* InSbSe₂ in R3̄m, #166, (101̄0) surface plane, film thickness 12.0 Å: HSE06 IP 4.6 eV
* ordered Sr₀.₅Ca₀.₅Te₂ in P4/nbm, #125, (100) surface plane, film thickness 6.8 Å: LDA IP 5.4 eV
* FeAlO₄ in I4₁md, #109, (110) surface plane, film thickness 8.7 Å: HSEsol (remark: not the ground state) IP 8.7 eV
* ordered Ga₀.₅Al₀.₅As₀.₅Sb₀.₅ in Pmm2, #25, (100) surface plane, film thickness 10.5 Å: HSE06 IP 5.1 eV